(0001) Au5Ag3Pt4 surface (P-3m1, No. 164) / BEEF-vdW, on RPBE's structures / adsorption energy of OH by BEEF-vdW 1.38 eV
(110) BeCu4 surface (I4/m, No. 87) / BEEF-vdW, on RPBE's structures / adsorption energy of OH by BEEF-vdW -0.22 eV / adsorption energy of Cl by BEEF-vdW -1.25 eV / adsorption energy of Cl less that of OH by BEEF-vdW -1.04 eV
RhBi2 (P31m), (0001) surface, slab: large / BEEF-vdW, on RPBE's structures / adsorption energy of OH by BEEF-vdW 0.39 eV / adsorption energy of OOH by BEEF-vdW 3.46 eV / adsorption energy of OH less that of OOH by BEEF-vdW -3.07 eV
Nb7Pd14PtAu5 (Cm), (001) surface, slab: large / BEEF-vdW, on RPBE's structures / adsorption energy of OH by BEEF-vdW 0.89 eV
(001) Bi3Rh surface (Pnma, No. 62), slab: large / BEEF-vdW, on RPBE's structures / adsorption energy of OH by BEEF-vdW 0.28 eV / adsorption energy of OOH by BEEF-vdW 3.36 eV / adsorption energy of OH less that of OOH by BEEF-vdW -3.08 eV
MgTi2B6 (P6/mmm), (0001) surface / BEEF-vdW, on RPBE's structures / adsorption energy of OH by BEEF-vdW -2.41 eV / adsorption energy of Cl by BEEF-vdW -2.97 eV / adsorption energy of Cl less that of OH by BEEF-vdW -0.56 eV